Q: What does CCSD(T)//ωB97X-D3(BJ) give for the gas-phase DEA reaction VOF + e⁻ → VO⁻ + F (remark: not checked against measurements; some of this molecule's thresholds have a large triples correction; spin-contaminated)?
A: The 0 K thermochemical limit for the reaction is 4.54 eV.

Task: estimate the harmonic transition-state theory on r2SCAN+rVV10//rev-vdW-DF2 result for the reaction Cu(acac)* → Cu* + acac* on Cu(111) (acac: acetylacetonate) (remark: the same calculation in rev-vdW-DF2 missed its lab check on barriers).
Answer: log10(k1/s⁻¹), forward step, T = 200 °C 5.9, log10(k1/s⁻¹), forward step, T = 300 °C 7.1, log10(k1/s⁻¹), forward step, T = 400 °C 7.9 and log10(k_rev/s⁻¹) at 300 °C, per site at unit coverages 11.3

Q: What does r2SCAN with spin–orbit coupling + Boltzmann transport with a constant mean free path give for barium cadmium antimonide (Ba3Cd2Sb4) (#12) (structure optimized with r2SCAN, axes chosen so that a > c > b) (remark: the same calculation in r2SCAN missed its lab check; without dispersion, so weakly bound layers or chains may lie too far apart; its Fermi surface is small, so slight doping could change this greatly; so anisotropic that a polycrystal's value can lie far from the mean)?
A: The orientationally averaged weak-field ordinary Hall coefficient at 295 K is 140 ×10⁻¹⁰ m³/C.

Q: What does r2SCAN+rVV10 give for BH3 adsorbed on the bare (111) facet of Rh (non-dissociative adsorption, θ = 1.01 nm⁻²)?
A: The min. d(B–Rh), adsorbate B to surface Rh is 2.08 Å, the min. d(H–Rh), adsorbate H to surface Rh is 1.78 Å and the maximum change in B–H bond length upon adsorption is 0.136 Å.

Q: What does r2SCAN+rVV10 give for the reaction HfCl4 → HfCl3* + Cl* at a full inhibitor layer of butanal (bound by butanal → C4H7O* + ½ H2; 5.6 per nm²) on pristine TiN(100) (1.78 nm² of surface per supercell) (remark: not checked against measurements; an unconfirmed saddle; other bonds change too)?
A: The energy of the transition state with respect to the separated reactants is -0.36 eV, the Ea from the adsorbed state is 0.05 eV and the inhibitor-induced shift in transition-state energy (inhibited minus uninhibited surface, each at its best site) is 1.69 eV.

Q: What does HSE06-D3(BJ)//r2SCAN+rVV10 give for the reaction O-H* + HfCl4 → O-HfCl3* + HCl at a full inhibitor layer of butylphosphonic acid (bound by BuPO3H2 + OH* → PC4H10O3* + H2O; 4.5 per nm²) on hydroxylated monoclinic ZrO2(-111), with 4.5 bridging OH per nm² (1.33 nm² cell) (remark: not checked against measurements; from a constrained structure, not a true saddle; the reference layer relaxed to a lower form)?
A: The energy of the transition state with respect to the separated reactants is 3.26 eV, the Ea from the adsorbed state is 4.68 eV and the inhibitor-induced shift in transition-state energy (inhibited minus uninhibited surface, each at its best site) is 6.07 eV.

Q: What does r2SCAN+rVV10 give for α-PbO2-type TiO2 co-doped with 1 Al on Ti sites and 1 Cl on O sites in 16 formula units (stress-free P1 structure, lowest-energy arrangement identified) (remark: not checked against measurements; the α-PbO2-type cell's phonons weren't tested)?
A: The shortest lattice parameter is 4.563 Å, the second-longest lattice constant is 4.900 Å, the maximum cell edge length, max(a, b, c) is 5.526 Å, the V per formula unit is 30.87 Å3 and the maximum atomic displacement from ideal positions is 0.38 Å.

Task: estimate the rev-vdW-DF2 result for the elementary step SiFCH3* + * → SiCH3* + F* on tetragonal WSi2(112) with Si termination (remark: not checked against measurements).
Answer: reaction energy with each species adsorbed separately -0.29 eV

Q: What does HSE06 give for LaCuAl3 (I4mm) (r2SCAN structure)?
A: The Sharvin conductance per unit area through the (001) plane is 0.323 ×10¹⁵ S/m², the Sharvin conductance per unit area through the (100) plane is 0.399 ×10¹⁵ S/m², the Sharvin conductance per unit area through the (110) plane is 0.369 ×10¹⁵ S/m², the Sharvin conductance per unit area through the (101) plane is 0.398 ×10¹⁵ S/m² and the Sharvin conductance per unit area through the (111) plane is 0.371 ×10¹⁵ S/m².

Q: What does harmonic transition-state theory on RPBE//rev-vdW-DF2 give for the elementary step SiH2N(CH3)2(ad) → N(CH3)2(ad) + SiH2(ad) on TiSi(210) terminated by Si atoms (axis order b < c < a)?
A: The log10(k1/s⁻¹), forward step, T = 200 °C is 6.0, the log10(k1/s⁻¹), forward step, T = 300 °C is 7.4, the log10(k1/s⁻¹), forward step, T = 400 °C is 8.3 and the log10(k_rev/s⁻¹) at 300 °C, per site at unit coverages is 10.4.

Q: What does HSE06 on r2SCAN+rVV10 geometries give for ZrO2:Al (Pca2₁, 6.25% cation-site substitution, 1.56% of O sites vacant for charge balance) (coherent with the (111) plane of the polar phase at +2% biaxial strain, in its own most stable orientation, one SQS supercell (Zr30Al2O63)) (remark: not checked against measurements; the polar phase is strongly distorted; the best-oriented polar phase is strongly distorted)?
A: The energy above the polar Pca2_1 film is 0.0 meV per formula unit.

Q: What does transition-state theory on r2SCAN+rVV10 give for the etch step (*N)2SiF2 + H2O(g) → (*N)SiF2(OH) + *NH (H2O breaking the Si-N back bond; once the site has reacted with 1 HF) on amorphous Si3N4 with 4.3 F and 4.3 NH per nm² (reactant-state bonds at one Si centre: r(Si–F) = 1.58/1.58 Å, r(Si–N) = 1.73/1.74 Å, cell area = 1.16 nm²) (remark: this method missed its lab check on barriers; its edge-sharing tetrahedra may be unusually reactive; one patch of a glass that a learned potential made; one site of one small amorphous model; the surface is metastable, as it has a lower form)?
A: The log10 of the rate in s⁻¹ at which a free site reacts over the barrier with the gas at 1 Torr, 25 °C is -13.0, the log10 of the rate in s⁻¹ at which a free site reacts over the barrier with the gas at 1 Torr, 250 °C is -6.6, the log10 of the rate in s⁻¹ at which a free site reacts over the barrier with the gas at 1 Torr, 600 °C is -3.0, the log10 of the surface reaction rate constant in s⁻¹ at 25 °C, from the adsorbed state is -11.3, the log10 of the surface reaction rate constant in s⁻¹ at 250 °C, from the adsorbed state is -1.6 and the log10 of the surface reaction rate constant in s⁻¹ at 600 °C, from the adsorbed state is 3.6.

Task: estimate the LAK with a full core hole on r2SCAN geometries result for an O atom (of a hydroxyl; neighbours Ga at 2.02 Å (which has 5 O), In at 2.28 Å (6 O), In at 2.33 Å (5 O); H at 0.983 Å; 0.98 Å from the defect) at interstitial H (charge +1; as a hydroxyl; nearest metals In at 2.5 Å, In at 2.7 Å, In at 2.7 Å, Ga at 2.7 Å and Ga at 2.8 Å) in InGaZnO4 in the amorphous state (spectrum broadened by 1 eV, photon energies calibrated using the experimental ZnO peak) (remark: such values missed their lab check; a learned potential made the glass).
Answer: E_onset (O K-edge, σ = 0.25 Mb) 533.49 eV, centroid energy of the O K-edge absorption spectrum between 528 and 548 eV 539.40 eV, O K-edge XANES peak energy (peak 1 of 4) 535.0 eV, O K-edge absorption peak energy (2nd of 4 peaks) 536.8 eV, O K-edge absorption peak energy (3rd of 4 peaks) 538.8 eV and oxygen K-edge absorption peak energy (4th of 4 peaks) 543.8 eV

Q: What does ωB97X-D3(BJ) give for gaseous Al(NCO)3⁺ (doublet, cation of: tris(isocyanato)aluminium)?
A: The shortest centre–ligand Al–N bond distance is 1.693 Å, the longest Al–N distance from the central atom to a ligand is 1.778 Å, the min ∠N-Al-N is 92 ° and the θ_max(N–Al–N) is 134 °.

Task: estimate the DD-PBE0 result for an O vacancy in amorphous In-Ga-Zn oxide (In:Ga:Zn = 1:2:1) (171-atom sample no. 8, Fermi level at the conduction band minimum, against ½O2) (remark: a learned potential made the glass; not checked against measurements; corrected for the glass's own relaxation).
Answer: minimum formation energy among the sites for charge +2 3.76 eV

Task: estimate the HISS result for an As DB with one Al, one Ga and one In back bond near the Al2O3/As-terminated In0.5Ga0.5As(001) interface (1.0 Å into the In0.5Ga0.5As from interface 2, the lower As-terminated (001) face of In0.5Ga0.5As against Al2O3, total charge 0, reaction: As-H → bare As + H in a nearby bond) (remark: one path at one site in one model; the bonds that change differ from those named; an end point may not be fully relaxed; the path dips below its end; the products have a lower arrangement; not checked against measurements).
Answer: ΔE_rxn 0.64 eV

Q: What does transition-state theory on ωB97M-V//r2SCAN+rVV10 give for the reaction EtSH → SEt* + H* (by S-H scission; EtSH = ethanethiol) on amorphous HfO2 film surface with an areal OH density of 6.7/nm² (in-plane cell area 1.19 nm², pressure of the gas 10 Pa) (remark: r2SCAN+rVV10 missed its lab check on sticking probabilities; one patch of a glass that a learned potential made; other bonds change too; the product can fall back, so it assumes a further step that takes 1 s; with estimated vibrations)?
A: The common logarithm of the net per-site reaction rate in s⁻¹ at 150 °C, competition from other reactions ignored is -3.3, the common logarithm of the net per-site reaction rate in s⁻¹ at 250 °C, competition from other reactions ignored is -5.2, the common logarithm of the net per-site reaction rate in s⁻¹ at 350 °C, competition from other reactions ignored is -6.5 and the common logarithm of the net per-site reaction rate in s⁻¹ at 450 °C, competition from other reactions ignored is -7.5.

Task: estimate the r²SCAN result for a C–Ta defect pair (C(O)–Ta(Hf)) in hafnium zirconium oxide (HfZrO4) (#7) (polar orthorhombic phase, Hf and Zr in alternate (001) planes, charge -1, at a 4-fold site of O, C1 symmetry, local vibrational mode: the only one, mainly a stretch of Ta-C).
Answer: fractional contribution of the defect's carbon atom to the kinetic energy of the mode 0.85

Q: What does RPBE give for the bcc W(110) / D023 Al3Zr(114) junction (sequence from the lowest layer up, 16:2 near-coincidence of surface cells, strains within 1.6%, 15° rotation between one crystal's close-packed rows and the next's) (remark: the same calculation in r2SCAN missed its lab check; an idealized interface)?
A: The adhesion work of Al3Zr atop W is 3.27 J/m^2.

Task: estimate the optB88-vdW//rev-vdW-DF2 result for the reaction Al(CH3CH(CH2)CH3)2* + Ti(N(CH3)2)2Cl2* → Al(CH3CH(CH2)CH3)2Cl* + Ti(N(CH3)2)2Cl* on Al-terminated γ-TiAl(110) (remark: this method puts whole depositions too far uphill).
Answer: reaction energy with each species adsorbed separately 0.09 eV

Task: estimate the HSE06 on r2SCAN+rVV10 geometries result for polar orthorhombic (Pca21) Hf0.5Zr0.5O2 with Ca on 3.12% of the cation sites and compensating vacancies on 1.56% of the O sites ((001) film at +2% biaxial strain, one quasi-random Zr16Hf15CaO63 cell, uniform polarization reversal with oxygen crossing the cation planes, through Pbcm).
Answer: theoretical band gap (at the transition state) 4.60 eV

Task: estimate the LDA result for wz-GaN:Mg,Ta with 25% Mg and 12.5% Ta as percentages of all cation sites (zero pressure, one Ga30Mg12Ta6N48 SQS) (remark: not checked against measurements).
Answer: a 3.235 Å and cell length c 5.178 Å

Task: estimate the r2SCAN+rVV10 result for antipolar orthorhombic (Pbca) Hf0.5Zr0.5O2 (clamped to the polar phase's (111) plane at +1% biaxial strain, in its own lowest orientation, one quasi-random Hf16Zr16O64 cell) (remark: not checked against measurements).
Answer: energy above the polar Pca2_1 film -11.7 meV per formula unit

Q: What does r2SCAN ΔSCF on r2SCAN+rVV10 geometries give for a C atom (bonded to H, 2 C and Mg; one of 4 alike) of intact adsorbed MgCp2 on pristine RuAl(110) (at a coverage of 1.00/nm²) (remark: not checked against measurements; partly dissociated, with a bond stretched by over 18%; at best metastable, as a reacted form is lower)?
A: The core-level C 1s binding-energy shift (relative to C bonded to H, 2 C and Mg in gaseous MgCp2, after adding the adsorbate-free surface's work function) is -1.14 eV, the initial-state part of the C 1s shift (relative to C bonded to H, 2 C and Mg in gaseous MgCp2, after adding the adsorbate-free surface's work function) is 1.20 eV and the final-state (screening) part of the C 1s shift (relative to C bonded to H, 2 C and Mg in gaseous MgCp2, after adding the adsorbate-free surface's work function) is -2.34 eV.

Q: What does r²SCAN give for the Fe interstitial in alpha-quartz SiO2 (total spin moment of 3 μB in the -1 charge state and 2 μB in the -2 charge state, with a metastable structure in the -2 charge state) (remark: from an extrapolated curve; such values missed their lab check)?
A: The structural relaxation energy of the q = -2 state from the atomic positions of the q = -1 state is 2.46 eV.

Task: estimate the HSE06 result for C_Se defect in a free-standing 2H-MoSe2 monolayer (remark: such sites, shapes and spins missed their lab check).
Answer: net spin magnetic moment (q = +1) 1 μB, separation between the C atom and its closest neighbour, Mo, for q = +1 1.98 Å, Bader partial charge on the C atom, cell charge +1 -0.94 e, net spin magnetic moment (q = 0) 0.0 μB, separation between the C atom and its closest neighbour, Mo, for q = 0 2.01 Å and Bader partial charge on the C atom, cell charge 0 -0.93 e

Q: What does r2SCAN-D4/SMD//B3LYP-D4 with no outer waters give for the aqueous equilibrium [Fe(C2O4)2(H2O)2]⁻ + C2O4²⁻ ⇌ [Fe(C2O4)3]³⁻ + 2 H2O (ligand, in any protonation state: oxalate) (remark: the same calculation in ωB97M-V/SMD missed its lab check; the method's mean absolute error on like measurements is 8.8 log units)?
A: The binding constant expressed as log10 K at 25 °C is 14.7.

Q: What does B2GP-PLYP-D3(BJ)//ωB97X-D3(BJ) give for the gas-phase dissociative electron attachment e⁻ + PhNO2 → C6H4NO2 (SMILES O=[N+]([O-])c1[c]cccc1) + H⁻ (parent molecule: nitrobenzene) (remark: not checked against measurements)?
A: The 0 K thermochemical limit for the reaction is 4.40 eV.

Task: estimate the r2SCAN + a Boltzmann size-effect model result for MgCu4In intermetallic (#216) ((111)-oriented single crystal, current direction [10-1], completely diffuse boundary scattering at the surfaces) (remark: not checked against measurements; its bulk resistivity comes from a calculation that missed its lab check).
Answer: line resistivity at 295 K (5 nm CD, aspect ratio 1) 23.0 uOhm cm, line resistivity at 295 K (10 nm CD, aspect ratio 1) 16.1 uOhm cm and line resistivity at 295 K (20 nm CD, aspect ratio 1) 12.5 uOhm cm

Task: estimate the LAK result for rock-salt LaS (Fm-3m) (r2SCAN structure) (remark: without dispersion, so weakly bound layers or chains may lie too far apart).
Answer: ρ₀ × λ, isotropic constant electron mean free path 11.4 ×10⁻¹⁶ Ω m²

Q: What does PBEsol give for wurtzite AlN with Ca on 16.7% of the cation sites and Ti on 16.7% of the cation sites ((0001) film at -3% biaxial strain, one quasi-random Al32Ca8Ti8N48 cell, single domain) (remark: not checked against measurements)?
A: The 33 component of the piezoelectric stress tensor e is 1.02 C/m², the 31 component of the piezoelectric stress tensor e is -0.74 C/m², the 15 component of the piezoelectric stress tensor e is -0.52 C/m² and the clamped-film piezoelectric coefficient e31,f is -1.17 C/m².

Q: What does CCSD(T)//ωB97X-D3(BJ) give for the gas-phase dissociation SiCl(OSiH3) → Si(OSiH3) + Cl (remark: not checked against measurements)?
A: The 0 K bond dissociation energy is 4.63 eV.